Q: What does r²SCAN give for P substituting for N (site 1 of 2) in ScHf5N6 in C2/m (1 in 18)?
A: The average DOS within approximately ±0.4 eV of the Fermi level is 0.291 states/eV per atom.

Task: estimate the SG4 result for hexagonal LaZnSi in P6₃/mmc.
Answer: average DOS within approximately ±0.4 eV of the Fermi level 0.624 states/eV per atom

Task: estimate the HISS result for rhombohedral BaSrPtZn in R3m.
Answer: average DOS within approximately ±0.4 eV of the Fermi level 0.580 states/eV per atom

Q: What does r2SCAN+rVV10 give for monoclinic Ba₂Zr₆O₁₃ in C2/m?
A: The average DOS within approximately ±0.4 eV of the Fermi level is 0.161 states/eV per atom.

Task: estimate the r²SCAN result for an iron substitutional on copper in cubic ScCoCuSn in F-43m (1 in every 8 substituted).
Answer: average DOS within approximately ±0.4 eV of the Fermi level 0.643 states/eV per atom

Task: estimate the MS-B86bl result for a titanium substitutional on vanadium in monoclinic NiV₂Se₆ in C2/m (1 in every 6 substituted).
Answer: average DOS within approximately ±0.4 eV of the Fermi level 0.332 states/eV per atom

Task: estimate the r2SCAN+rVV10 result for an iridium substitutional on cobalt (8-fold site) in tetragonal MnCo₃Ga₄ in P4/mmm (1 in every 12 substituted) (remark: doubtful: the cells may be in different spin or electronic states, so their differences needn't come from the stated change).
Answer: average DOS within approximately ±0.4 eV of the Fermi level 0.447 states/eV per atom, spin polarization near EF -5.59 % and net spin magnetisation per cell 16.07 Bohr magnetons

Task: estimate the r²SCAN result for neutral hydrogen at an interstitial site in tetragonal FeNi₇ in I4/mmm (supercell size: 32 atoms).
Answer: average DOS within approximately ±0.4 eV of the Fermi level 0.846 states/eV per atom, net spin magnetisation per cell 30.61 Bohr magnetons and maximum atom-resolved spin moment 3.081 Bohr magnetons

Task: estimate the r²SCAN result for orthorhombic Sr₂PbGe₂ in Cmmm.
Answer: average DOS within approximately ±0.4 eV of the Fermi level 0.352 states/eV per atom

Task: estimate the HSE result for a cadmium substitutional on copper in tetragonal Pt₂CuAl in P4/mmm (1 in every 8 substituted).
Answer: average DOS within approximately ±0.4 eV of the Fermi level 0.171 states/eV per atom

Task: estimate the r²SCAN result for FeNiGe4 in Cmmm.
Answer: average DOS within approximately ±0.4 eV of the Fermi level 0.228 states/eV per atom, spin polarization near EF 33.09 % and maximum atom-resolved spin moment 1.190 Bohr magnetons

Q: What does optB88-vdW give for a neutral C interstitial in Ba8IrO2 in P-1 (33-atom cell)?
A: The average DOS within approximately ±0.4 eV of the Fermi level is 0.804 states/eV per atom.

Task: estimate the r²SCAN result for monoclinic Hf₂Ta₄C₅ in C2/m.
Answer: average DOS within approximately ±0.4 eV of the Fermi level 0.295 states/eV per atom

Task: estimate the r2SCAN+SOC result for hexagonal LaGaAl in P6₃/mmc.
Answer: average DOS within approximately ±0.4 eV of the Fermi level 0.541 states/eV per atom

Task: estimate the GGA-PBEsol result for monoclinic Zr₄CoNi₃Si₄ in Pm.
Answer: average DOS within approximately ±0.4 eV of the Fermi level 0.610 states/eV per atom and mixing enthalpy with respect to Pnma ZrCoSi and Pnma ZrNiSi 4.142 meV per atom

Q: What does HSE give for a gallium substitutional on platinum (site 1 of 2) in tetragonal Pt₄Cu₃ in I4/mmm (1 in every 20 substituted)?
A: The average DOS within approximately ±0.4 eV of the Fermi level is 0.482 states/eV per atom.

Task: estimate the GGA-PBEsol result for a neutral missing yttrium atom (6-fold site) in rhombohedral Y₈BTe₄S₃ in R-3m (supercell size: 32 atoms).
Answer: average DOS within approximately ±0.4 eV of the Fermi level 0.341 states/eV per atom

Task: estimate the BEEF-vdW result for tetragonal Nb₅Mo₄Cu in P4/mmm.
Answer: average DOS within approximately ±0.4 eV of the Fermi level 0.807 states/eV per atom

Q: What does GGA-PBEsol give for neutral hydrogen at an interstitial site in orthorhombic Hf₂N in Pnnm (supercell size: 24 atoms)?
A: The average DOS within approximately ±0.4 eV of the Fermi level is 0.415 states/eV per atom.

Q: What does optB88-vdW give for a cobalt substitutional on nickel in cubic Ni₄AgIn in F-43m (1 in every 16 substituted)?
A: The average DOS within approximately ±0.4 eV of the Fermi level is 1.036 states/eV per atom, the spin polarization near EF is -8.63 %, the net spin magnetisation per cell is 2.101 Bohr magnetons and the maximum atom-resolved spin moment is 1.234 Bohr magnetons.

Q: What does HSE give for a neutral niobium-on-titanium antisite in trigonal TiNbWN₃ in P3m1 (supercell size: 24 atoms)?
A: The average DOS within approximately ±0.4 eV of the Fermi level is 0.095 states/eV per atom.

Task: estimate the DFT-LDA result for tetragonal ScCu₄ZnAl₂ in P4/mmm.
Answer: average DOS within approximately ±0.4 eV of the Fermi level 0.384 states/eV per atom

Q: What does r²SCAN give for orthorhombic LuPtAl in Pnma?
A: The average DOS within approximately ±0.4 eV of the Fermi level is 0.425 states/eV per atom.

Q: What does GGA-PBEsol give for a zinc substitutional on copper in tetragonal SrCuO₂ (1 in every 8 substituted)?
A: The average DOS within approximately ±0.4 eV of the Fermi level is 0.160 states/eV per atom.